Computed values

Calculations on rhombohedral InSe (-3% uniaxial deformation along [0001]) with DFT (LDA) yield a strain energy of 3.433 meV/atom and a uniaxial stress (+ tensile, − compressive) of -1.191 GPa.

With PET-MAD-S 1.6 (machine-learned potential), we obtain for Zr2CN [No. 166] (+1% biaxial strain parallel to (0001), zero out-of-plane strain) a strain energy of 4.030 meV/atom and a mean in-plane stress σ∥ (positive = tensile) of 5.026 GPa.